First-principles data

α-alumina (R-3c, No. 167), substitutional Nb impurity at the Al site, charge 0, spin 1, about C3 symmetry, nucleus: Al with 6 O at 1.84 to 2.01 Å, 2.78 Å from the atom with the most spin / DD-PBE0 on HSE06 geometries / ²⁷Al CQ: 3.52 MHz / Voronoi atomic spin population ρ: 0.001 electrons